First-principles data

crystal; space group; method; shear modulus G [GPa]; tensile modulus [GPa]
monoclinic MgNi₂O₄; P2/m; r²SCAN+U; 92; 229